DFT-HSE06 gives an O atom (bonded to 2 Si at 1.62 to 1.63 Å with an angle of 137°; 5.7 Å into the amorphous SiO2 from the interface) in a stack of SiO₂ on unstrained Si₀.₅Ge₀.₅(001) (remark: one small model of the interface; the alloy is an ordered stand-in) a ground-state IAO charge of O of -0.92 e.

DFT-HSE06 predicts that an O atom (bonded to 2 Si at 1.61 Å with an angle of 148°; 4.0 Å into the amorphous SiO2 from the interface at the C face (000-1) of 4H-SiC) in a stack of polar-face SiO₂/4H-SiC interface model 4 (remark: one small model of the interface) has a ground-state IAO charge of O of -0.91 e.